1. rhombohedral CrO3W (R-3): r2SCAN+U compression modulus 211 GPa
2. rhombohedral Li2MoO6Tc (R3): r2SCAN+U compression modulus 149 GPa